Computed values

| formula | space group | case | theory | volume per atom [Å³ per atom] |
|---|---|---|---|---|
| Au<sub>2</sub>ZrGeNbAsO<sub>10</sub> | P2<sub>1</sub>, no. 4 | spin-paired calculation | r²SCAN | 12 |
| HfTi2O6 | P42/mnm | - | r²SCAN | 11 |
| NiCoSnO5 | P21/c | - | r2SCAN+U+rVV10 | 10 |
| Pd2O(SO4) | P2/m | - | r2SCAN+rVV10 | 12 |
| V3(PO4)2 | Cmce | - | r2SCAN+U | 10 |
| LiMg6CrV6O14 | R-3 | - | r2SCAN+U | 10 |
| Mn<sub>5</sub>Nb<sub>2</sub>Ti<sub>3</sub> | R-3m, no. 166 | spin-paired calculation | r²SCAN | 14 |
| Fe<sub>2</sub>CuO<sub>2</sub>F<sub>4</sub> | P4<sub>2</sub>/mnm, no. 136 | - | r2SCAN+U | 11 |
| Fe<sub>4</sub>KSb<sub>12</sub> skutterudite | - | - | r²SCAN | 23 |
| WSnHfSe<sub>6</sub> | P1, no. 1 | - | r2SCAN+rVV10 | 25 |
| MgSc2O4 | Fd-3m | - | r²SCAN | 12 |
| Mo<sub>2</sub>SnO<sub>7</sub> | Pnma, no. 62 | - | r2SCAN+rVV10 | 12 |